ordered Hf0.5Ti0.5Pd3 (P4/mmm, no. 123), superlattice, 1/1 stacking by PET-OMat-S (machine-learned potential) => K0 177 GPa
TaNb2SiGe (Pmc2_1, no. 26), superlattice, 4/4 stacking by PET-MAD-S 1.6 (machine-learned potential) => K0 171 GPa
barium palladium ruthenium silicide (BaPdRuSi2) (I-4m2, no. 119) by PET-OMAD-S (machine-learned potential) => K0 68 GPa
CaCoRuSiGe (P4mm, no. 99), superlattice, 1/1 stacking by SevenNet-l3i5 (machine-learned potential) => K0 96 GPa
ordered Mg0.5Zn0.5O (P3m1, no. 156), superlattice, 2/2 stacking by PET-OMat-S+D3(BJ) (machine-learned potential) => K0 125 GPa
ordered Sr0.5Ca0.5Pd2Al (P2_1/m, no. 11), superlattice, 2/2 stacking by MACE-MPA-0 (machine-learned potential) => K0 46 GPa
BaSrFeRuO6 (R-3m, no. 166), superlattice, 2/2 stacking by PET-OMat-S (machine-learned potential) => K0 146 GPa
indium bismuth telluride (InBiTe2) (R-3m, no. 166) by N12 => K0 30 GPa
lanthanum scandium zirconium phosphide (LaScZr2P4) (P2/m, no. 10), superlattice, 1/1 stacking by PET-OMat-S (machine-learned potential) => K0 102 GPa
intermetallic LaCoIn2Bi (P4/mmm, no. 123) by HSEsol => K0 74 GPa
plutonium iridium rhodium boride (Pu2Ir3Rh3B4) (P6/mmm, no. 191), superlattice, 1/1 stacking by PET-OMat-S (machine-learned potential) => K0 223 GPa
AlB2-type YB2 (P6/mmm, no. 191) by HSE12s => K0 173 GPa
intermetallic Hf8VMo (P2/m, no. 10), superlattice, 1/1 stacking by MACE-MPA-0 (machine-learned potential) => K0 113 GPa
La2NiPtGe4 (Amm2), 1 + 1 superlattice by SevenNet-l3i5 (machine-learned potential) => K0 86 GPa
ordered RuPSe0.5S0.5 (Pc, no. 7), superlattice, 2/2 stacking by SevenNet-l3i5 (machine-learned potential) => K0 150 GPa
barium iron cobalt phosphide (BaFeCoP2) (I-4m2, no. 119) by PBEsol => K0 102 GPa